DFT results

compound & space group & system & theory & remark & result & experimental value \\
\hline
TiNiAl2 & I4/mmm, No. 139 & +3% uniaxial strain along [001] & MACE-MPA-0 (machine-learned potential) & - & strain energy 3.529 meV/atom; uniaxial stress (tension positive) 2.629 GPa & - \\
Ga5N2Sb2As & C2 & - & DFT-PBEsol & - & calculated band gap 0.00 eV & - \\
ScBN2 & P4/mmm, No. 123 & at 6 GPa & DFT-PBE & - & bulk modulus B 225 GPa & - \\
Ga5AlP4As2 & Cm, No. 8 & - & DFT-PBEsol & doubtful & electron effective mass m* 0.13 m_e & - \\
As2Se3 & - & sheet, +2.4% uniaxial strain along a shortest lattice vector & DFT-PBEsol & - & electron affinity χ 4.69 eV & - \\
MgY2NiAg & Cmmm & +3% biaxial strain in the (100) plane & BLYP & - & strain energy 13.24 meV/atom; mean biaxial stress (tension positive) 2.782 GPa & - \\
WMoSi4 & P2 & - & DFT-PBEsol & - & E_form -0.48 eV/atom & - \\
ordered Ga0.4Al0.6As0.6Sb0.4 & R3m, No. 160 & - & DFT-PBE & - & calculated band gap 0.00 eV & - \\
CuZn4As3 & P-6m2, No. 187 & - & AM05 & doubtful: it includes the strain energy of another functional's geometry & E_form 0.22 eV/atom & - \\
SiO2 & P6222 & +2% biaxial strain in the (11-20) plane & r2SCAN+D4 & doubtful & directional harmonic mean hole mass ⟨1/m_h*⟩⁻¹ 2.603 m_e & - \\
GeTe & - & sheet, -1.5% biaxial strain in its plane & DFT-PBEsol & - & average nearest-neighbour interatomic distance 2.702 angstrom; distance between the outermost atomic planes 3.084 angstrom; shortest Ge–neighbor distance in the first coordination shell 2.702 angstrom; maximum distance from Ge to its first-shell neighbors 3.034 angstrom & - \\
rock-salt PbTe & Fm-3m, No. 225 & - & B3PW91 & - & calculated direct band gap 1.569 eV & smallest direct gap 0.32 eV (rocksalt, 300 K, direct) \\